Within CCSD(T)//ωB97X-D3(BJ), the electron-induced dipolar dissociation of gaseous SnH₂I into H⁻ and SnHI⁺ (remark: not checked against measurements) is found to have a thermochemical threshold energy at 0 K of 9.59 eV.
the gas-phase reaction EtCpH → cyclo[C(CHCH3)CHCHCHCH] + H2 (EtCpH: 1-ethylcyclopentadiene) was studied in transition-state theory on ωB97M-V//PBE0-D3(BJ) with Lindemann falloff (remark: this method missed its lab check on main-group rates), where its log10 of the rate constant in s⁻¹ (300 °C, in 100 Pa of N2) equals -24.0.
Within HSE06 + Boltzmann transport with a constant mean free path, CsCl-type IrSc (crystal structure from r2SCAN) (remark: not checked against measurements) is found to have a transverse orbital magnetoresistance Δρ/ρ (averaged over three axes, with field times mean free path at 100 T nm) of 4.7 %, a transverse orbital magnetoresistance Δρ/ρ (averaged over three axes, with field times mean free path at 1000 T nm) of 120 %, a longitudinal orbital magnetoresistance Δρ/ρ (averaged over three axes, with field times mean free path at 100 T nm) of 0.39 % and a longitudinal orbital magnetoresistance Δρ/ρ (averaged over three axes, with field times mean free path at 1000 T nm) of 2.9 %.
Within HSE06-D3(BJ)//r2SCAN+rVV10, the reaction Al* + 3 F* + CH3COOH(g) → Al vacancy + AlF2(CH3COO)(g) + HF(g) at a top Al atom (originally bonded to 3 O and 3 F) on fluorinated α-Al2O3(0001), with 15.3 F per nm² (1.37 nm² cell) (remark: r2SCAN+rVV10 missed its lab check on which materials etch) is found to have an overall reaction energy per atom removed of 4.11 eV.
gaseous AsH(OMe) (name: hydrido(methoxo)arsenic) was studied in binary-encounter-Bethe (BEB) theory on Hartree-Fock orbitals with an ωB97M-V threshold (remark: not checked against measurements), where its total electron-impact ionization cross section at 10 eV equals 0.259 Å², its total electron-impact ionization cross section at 12 eV equals 0.612 Å², its total electron-impact ionization cross section at 15 eV equals 1.57 Å², its total electron-impact ionization cross section at 20 eV equals 3.29 Å², its total electron-impact ionization cross section at 30 eV equals 5.90 Å² and its total electron-impact ionization cross section at 50 eV equals 7.97 Å².
C hopping between interstitial positions in AlOs [Pm3̄m, No. 221] was studied in PBEsol on rescaled r2SCAN geometries (remark: not checked against measurements), where its migration barrier for diffusion in three dimensions (without zero-point energy) equals 1.78 eV and its migration barrier for diffusion in three dimensions (with zero-point energy from r2SCAN) equals 1.76 eV.
Within r²SCAN, ZnO [P6₃mc, No. 186] (hexagonal wurtzite, shear plane (112̄2), shear direction [112̄3̄], cell otherwise free to deform) is found to have a stiffness of the softest long-wavelength acoustic wave (at 14% shear strain) of 14.5 GPa.
Within HSE06 at r2SCAN's lattice, v_O-Hᵢ in monoclinic HfO₂ [P2₁/c, No. 14] (charge -2, at a 4-fold site of O, C1 symmetry, local vibrational mode: the highest of 3) is found to have a harmonic wavenumber of 1494 cm-1.
cyclo-CCCH₂CCHCHCHCH adsorbed on the Al/Ir-terminated IrAl(110) surface was studied in r2SCAN+rVV10//rev-vdW-DF2 (remark: the same calculation in rev-vdW-DF2 missed its lab check), where its formation energy (against CH4(g) and H2(g)) equals 10.59 eV.
the aqueous cleavage of the Si-O bond of SiF3-OSi(CH3)3 (a cluster model of a silylated oxide or low-k film) by HF with H3O⁺ (associative route in 1 M pre-associated etchant with 3 extra explicit solvent waters) was studied in ωB97M-V/SMD//B3LYP-D4 (remark: this method missed its lab check), where its Gibbs energy barrier at 25 °C (largest rise from the reactants or any minimum reached first) equals 53.8 kJ/mol and its log10 of the Eyring rate per bond in s⁻¹ (25 °C, 1 mol/L of preassociated etchant) equals 3.4.
monoclinic P21/c Hf₀.₅Zr₀.₅O₂ with 12.5% of the cation sites substituted by Mo and 6.25% left vacant for charge compensation (zero stress, one Zr₁₄Hf₁₂Mo₄O₆₄ special quasirandom structure (SQS)) was studied in r2SCAN+rVV10 (remark: not checked against measurements), where its Hill bulk modulus equals 143 GPa and its Hill shear modulus equals 77 GPa.
Within transition-state theory on ωB97M(2)//PBE0-D3(BJ), the gas-phase reaction SeH(iPr) → SeH2 + propene (remark: not checked against measurements) is found to have a log10 of the high-pressure rate constant in s⁻¹ (200 °C) of -14.5, a log10 of the high-pressure rate constant in s⁻¹ (300 °C) of -9.5 and a log10 of the high-pressure rate constant in s⁻¹ (400 °C) of -6.1.
cyclo[CCH(O)CHCHCHCH](ads) + O(ads) → cyclo[CCH(O)CCHCHCH](ads) + OH(ads) on Mo(111) was studied in optB88-vdW//rev-vdW-DF2 (remark: not checked against measurements), where its reaction energy (each species adsorbed separately) equals 0.46 eV.
Within r²SCAN, an O atom (bonded to 3 In and 1 Zn; 3.22 Å from the defect) at an O vacancy (charge 0; the missing O was bonded to 2 In and 1 Ga; nearest metals In at 1.5 Å, In at 1.6 Å, Ga at 2.9 Å, Ga at 3.1 Å and In at 3.4 Å) in a-In–Ga–Zn–O with cation ratio In:Ga:Zn = 3:1:2 (remark: not checked against measurements; a learned potential made the glass; it may ionize in a larger cell; includes a lasting rearrangement of the glass; with the core hole its sign may differ) is found to have an initial-state O 1s binding-energy shift (relative to its element's mean in the defect-free film) of -0.22 eV and an initial-state O 1s binding-energy shift (relative to the same atom without the defect) of -0.30 eV.
Si hopping between interstitial positions in AlTi₂C [P6₃/mmc, No. 194] was studied in PBEsol on r2SCAN geometries (remark: not checked against measurements), where its migration barrier (within the (001) plane) equals 0.25 eV, its upper bound on the migration barrier (in all three dimensions) equals 6.40 eV and its solution energy at the highest saddle (against bulk Si) equals 0.25 eV.
Within RPBE//r2SCAN+rVV10, the etch step HBr(g) → Br (on 3 Ti) + H (on 3 Ti) (HBr breaking its H-Br bond) on bare Ti(0001) (1.19 nm² cell) (remark: not checked against measurements; its electronic state is in doubt; r2SCAN+rVV10's magnetism here may be an artefact) is found to have a reaction energy (from the separated reactants to the product) of -3.00 eV.